GaP [P42/mnm, no. 136], (001) surface plane, slab thickness = 3.8 Å by HSE12 => calculated E_gap 3.24 eV; vs observed: GaP (F-43m): band gap = 2.24 eV (p-type)
Sc3GeTe2 [Fddd, no. 70], (001) surface plane, slab thickness = 18.0 Å by HISS => calculated E_gap 0.00 eV
SrCu2O3 [Pmmn, no. 59] by DFT-LDA => calculated E_gap 0.00 eV
RuTlF6 [R-3m, no. 166], (11-20) surface plane, slab thickness = 7.7 Å by HISS => calculated E_gap 3.98 eV
TiMnPtAl [F-43m, no. 216], (110) surface plane, slab thickness = 6.3 Å by DFT-LDA => calculated E_gap 0.00 eV
Zr4Se7S [R3m, no. 160] by GW (G0W0@r²SCAN) => calculated E_gap 0.77 eV
BaMnP2S8 [P-3] by HSE06 hybrid DFT => calculated E_gap 0.62 eV
BaCuSnSb [Cmcm, no. 63], (001) surface plane, slab thickness = 12.0 Å by HSE06 hybrid DFT => calculated E_gap 0.00 eV
Ta2NbRu2Cu, (110) film, about 8 Å thick, with Ni for the outermost Ru by HSE06 hybrid DFT => calculated E_gap 0.00 eV
Pd6CuAl2 [Fmmm, no. 69], (001) surface plane, slab thickness = 6.1 Å by HSE06 hybrid DFT => calculated E_gap 0.00 eV
TiCo4Ge6 [I-42m] by HISS => calculated E_gap 0.00 eV
SrCaSCl2 [P2/m, no. 10] by HSE06+D3(BJ) => calculated E_gap 4.67 eV